According to r2SCAN meta-GGA, Pb2Mn2Yb in I4/mmm (remark: not the ground state; doubtful: it relaxed to a cell whose proportions differ from the given one's by over 8%) has a volume of 25.3 Å³/atom.